Calculated properties

With DFT-HSE06, we obtain for zirconium at an interstitial site in diamond cubic silicon (charge 0, spin 1, about C3v symmetry, nucleus: Si with 4 Si at 2.34 to 2.47 Å and 1 Zr at 2.78 Å, 2.78 Å from the atom with the most spin, mean of 3 alike) (remark: the ground state is unsure; not fully relaxed; the isotropic part lacks core polarization) an isotropic ²⁹Si hyperfine coupling a of -2.43 MHz and an axial ²⁹Si hyperfine coupling b (A∥ = a + 2b) of -6.01 MHz.